Task: estimate the r²SCAN+rVV10 result for GaIn3Se4 (No. 156).
Answer: hole mass (harmonic mean over directions) 0.202 m_e

Task: estimate the MACE-MPA-0 (machine-learned potential) result for CuCo7 (P4/mmm) (-0.5% biaxial strain in the (001) plane).
Answer: volume 11 Å³ per atom